First-principles data

Calculations on a surface In atom (bonded to 6 O; 1.0 Å below the adsorbate-free surface's top heavy atom) beside reacted WF6 (split into F5W (on In and O) and F (on In)) on (111)-oriented bixbyite In$_2$O$_3$ with a bare surface (adsorbed at a surface density of 0.56 × 10¹⁴ per cm²) with HSE06 ΔSCF on r2SCAN+rVV10 geometries (remark: its lab check passed, but had no case like this; its calibration, in a metal, may not carry over; other products may be lower) yield an In 3d5/2 core-level binding energy (CLBE, from the surface's pre-adsorption vacuum level, aligned to one measured peak) of 449.47 eV.